According to r²SCAN, Sc at the symmetric (10-11)[1-210] tilt GB in Ru (hcp) (solute in place of Ru, solute density per area 1.52 nm⁻²) has a shortest Sc-Ru distance of 2.66 Å, a Bader charge of the Sc solute of 1.52 e and an expansion normal to the boundary, relative to the clean one of 0.05 Å.